Simulation summary

Task: estimate the RPBE on r2SCAN+rVV10 geometries result for one vanadium atom on an unsupported 1T-SnS₂ monolayer with two sulfur vacancies, one on each side, at the closest possible distance (remark: the same calculation in r2SCAN+rVV10 missed its lab check; a lower state that displaces an atom of the sheet isn't counted).
Answer: energy of the most strongly bound site measured from the adatom state on the pristine sheet -0.43 eV

Task: estimate the rev-vdW-DF2 on r2SCAN+rVV10 geometries result for isolated Cr atom on substrate-free 1H-WS₂ single layer with two side-by-side through-thickness S divacancies (remark: the same calculation in r2SCAN+rVV10 missed its lab check).
Answer: relative energy of the pass-through transition state (zero: adatom on pristine sheet) -0.03 eV